the product complex of the gas-phase ligand exchange Rh(acac)(cod) + Al(CH3)2Cl → Rh(cod)Cl + Al(acac)(CH3)2 (singlet; acac: acetylacetonate, cod: 1,5-cyclooctadiene) was studied in PBE0-D3(BJ)//ωB97X-D3(BJ) (remark: not checked against measurements), where its H − H(separated reactants) at 298 K equals -150.5 kJ mol⁻¹.

Within ωB97M-V//ωB97X-D3(BJ), an intermediate of the gas-phase ligand exchange Ir(EtCp)(CO)2 + AlCl3 → IrCl(CO)2 + Al(EtCp)Cl2 (S = 0, new bonds formed and old bonds not yet broken) (remark: not checked against measurements) is found to have a H − H(separated reactants) at 298 K of -18.1 kJ mol⁻¹.

an intermediate of the gas-phase ligand exchange Ir(EtCp)(cod) + AlH3 → IrH(cod) + AlH2(EtCp) (singlet, with both the old and the new bonds; cod: 1,5-cyclooctadiene) was studied in r2SCAN-D4//ωB97X-D3(BJ) (remark: not checked against measurements), where its H − H(separated reactants) at 298 K equals -87.1 kJ mol⁻¹.

Within PBE0-D3(BJ)//ωB97X-D3(BJ) (ωB97X-V for some structures), the reactant complex of the gas-phase reaction Ru(cymene) + C6H5OH → RuH(OC6H5)(cymene) (triplet; second reactant: a molecular model of a phenolic hydroxyl; surface modeled: an oxidised carbon mask, or a resist; cymene: p-cymene) (remark: not checked against measurements) is found to have a H − H(separated reactants) at 298 K of -118.1 kJ mol⁻¹.

the complex between the products InH2Cl and HCl of the gas-phase InHCl2 + H2 protolysis (in the singlet electronic state) was studied in ωB97M-V//ωB97X-D3(BJ) (remark: not checked against measurements), where its H − H(separated reactants) at 298 K equals 64.9 kJ mol⁻¹.

the reactant complex of the gas-phase ligand exchange TaF5 + SiCl(CH3)3 → TaClF4 + SiF(CH3)3 (singlet) was studied in r2SCAN-D4//ωB97X-D3(BJ) (remark: not checked against measurements), where its H − H(separated reactants) at 298 K equals -48.6 kJ mol⁻¹.

the reactant complex of the gas-phase abstraction Cu(P(CH3)3)(acac) + OH → Cu(P(CH2)(CH3)2)(acac) + H2O (doublet; acac: acetylacetonate) was studied in PW6B95-D3(BJ)//ωB97X-D3(BJ) (remark: not checked against measurements), where its H − H(separated reactants) at 298 K equals -195.9 kJ mol⁻¹.

Within r2SCAN-D4//ωB97X-D3(BJ), an intermediate complex in the ligand exchange TiH3I + BH3 → TiH4 + BH2I in the gas phase (S = 0, new bonds formed and old bonds not yet broken) (remark: not checked against measurements) is found to have a H − H(separated reactants) at 298 K of -104.9 kJ mol⁻¹.

Within r2SCAN-D4//ωB97X-D3(BJ), the product adduct in the gas-phase ligand-exchange reaction of HfI4 with GeH4 to give HfHI3 and GeH3I (in the singlet electronic state) (remark: not checked against measurements) is found to have a H − H(separated reactants) at 298 K of 97.9 kJ mol⁻¹.

Within r2SCAN-D4//ωB97X-D3(BJ), the reactant complex of the gas-phase protolysis Ti(CH3)Cl3 + H2O2 → Ti(OOH)Cl3 + CH4 (singlet) (remark: not checked against measurements) is found to have a H − H(separated reactants) at 298 K of -40.9 kJ mol⁻¹.

Within PBE0-D3(BJ)//ωB97X-D3(BJ), an intermediate complex in the ligand exchange GaH(CH3)2 + BH3 → GaH2(CH3) + BH2CH3 in the gas phase (S = 0, new bonds formed and old bonds not yet broken) (remark: not checked against measurements) is found to have a H − H(separated reactants) at 298 K of -125.2 kJ mol⁻¹.

Within PW6B95-D3(BJ)//ωB97X-D3(BJ), the prereaction complex for gas-phase formation of ScClF2 and HCl from ScCl2F and HF by protonolysis (in the singlet electronic state) (remark: not checked against measurements) is found to have a H − H(separated reactants) at 298 K of -73.1 kJ mol⁻¹.